DFT results

According to DFT (PBE), ordered W0.5Mo0.5O3 (space group No. 123) (remark: without LO-TO splitting) has a highest phonon wavenumber at q = 0 (without LO–TO splitting) of 909 cm⁻¹. At the DFT (PBEsol) level, beta1-K2ThF6 (remark: without LO-TO splitting) shows a highest phonon wavenumber at q = 0 (without LO–TO splitting) of 442 cm⁻¹.